With r2SCAN molecular dynamics, we obtain for the recoil ejection of O from the surface of ruthenium (10-10) (clean starting surface, added oxygen coverage 13.1 nm⁻²) (kick along the outward normal to the O atom, which has 2 O-Ru bonds to the surface and is outermost, 0.92 nm² cell at 0 K, one trajectory after a recoil of 5.101 eV) a surface-normal KE of O (t = 7.35 fs) of 3.20 eV, a surface-normal KE of O (t = 17.44 fs) of 1.52 eV, a surface-normal KE of O (t = 32.83 fs) of 0.58 eV and a surface-normal KE of O (t = 53.83 fs) of 0.32 eV.
With r2SCAN molecular dynamics, we obtain for the recoil ejection of O from the surface of clean Cu₂O(111) (kick along the outward normal to the O atom, which has 3 O-Cu bonds to the surface and lies 0.01 Å below the highest atom, 1.24 nm² cell at 0 K, one trajectory after a recoil of 7.197 eV) a surface-normal KE of O (t = 5.94 fs) of 5.97 eV, a surface-normal KE of O (t = 12.99 fs) of 3.43 eV, a surface-normal KE of O (t = 23.17 fs) of 1.52 eV, a surface-normal KE of O (t = 34.65 fs) of 0.98 eV, a surface-normal KE of O (t = 51.74 fs) of 0.62 eV and a surface-normal KE of O (t = 72.74 fs) of 0.45 eV.
With r2SCAN molecular dynamics, we obtain for the recoil ejection of O from the surface of initially adsorbate-free TiN(100) slab with O added at an areal density of 8.4 nm⁻² (kick along the outward normal to the O atom, which has 2 O-Ti bonds to the surface and is outermost, 0.71 nm² cell at 0 K, one trajectory after a recoil of 11.04 eV) a surface-normal KE of O (t = 51.16 fs) of 1.65 eV and a surface-normal KE of O (t = 62.3 fs) of 1.48 eV.